When ZrScRu2 in P4/mmm, #123 is calculated with optB88-vdW (remark: doubtful: it includes the strain energy of another functional's geometry), the formation energy referenced to the Pm-3m phases of ZrRu and ScRu is -53.86 meV per atom.